Simulation summary

1. an O vacancy in amorphous In-Ga-Zn oxide (In:Ga:Zn = 1:2:1), 171-atom sample no. 2, Fermi level at the conduction band minimum, against ½O2: HSE06 (relaxed in HSE06) (remark: a learned potential made the glass; not checked against measurements; corrected for the glass's own relaxation) formation energy of the most stable site plus percolation barrier for migration, charge +2 3.43 eV
2. interstitial H in amorphous InGaZnO4 of low density (4.75 g/cm³), mean over samples, Fermi level at the conduction band minimum, against ½H2: HISS (remark: a learned potential made the glass; the activation energy is too high, to judge by measurements) formation energy of the most stable site plus percolation barrier for migration, charge +1 0.97 eV
3. interstitial hydrogen in amorphous indium gallium zinc oxide (In:Ga:Zn = 1:4:1), structure 4, 174 atoms per cell, EF = EC, μ = ½E(H2): HISS (remark: a learned potential made the glass; the activation energy is too high, to judge by measurements) formation energy of the most stable site plus percolation barrier for migration, charge +1 0.97 eV
4. oxygen vacancy (V_O) in amorphous indium gallium oxide with In:Ga = 1:2, structure 3, 180 atoms per cell, EF = EC, μ = ½E(O2): DD-PBE0 (remark: a learned potential made the glass; not checked against measurements; the highest saddle's energy is only estimated) formation energy of the most stable site plus percolation barrier for migration, charge +2 4.58 eV
5. oxygen vacancy (V_O) in amorphous gallium zinc oxide with Ga:Zn = 5:1, structure 7, 174 atoms per cell, EF = EC, μ = ½E(O2): HISS (remark: a learned potential made the glass; not checked against measurements; the highest saddle's energy is only estimated) formation energy of the most stable site plus percolation barrier for migration, charge +2 6.13 eV
6. oxygen vacancy (V_O) in amorphous indium gallium oxide with In:Ga = 2:1, structure 8, 180 atoms per cell, EF = EC, μ = ½E(O2): DD-PBE0 (remark: a learned potential made the glass; not checked against measurements; the highest saddle's energy is only estimated) formation energy of the most stable site plus percolation barrier for migration, charge +2 2.95 eV